Calculated properties

compound  case  method  average Mo–O(phosphoryl) bond length [Å]  mean molybdenum–oxygen distance for inner-sphere water ligands [Å]  number of hydrogen bonds accepted from the solute by outer-shell water molecules  number of H-bonds accepted from outer-shell waters
aqueous-phase [Mo(C2H6O7P2)(H2O)4]+  octahedral, quartet, ligand bound by 2 phosphoryl O, protonated at alcohol O and phosphoryl O ×2; ligand, in any protonation state: 1-hydroxyethane-1,1-diphosphonate  B3LYP-D4/C-PCM with 12 explicit outer waters  2.103  2.156  9  6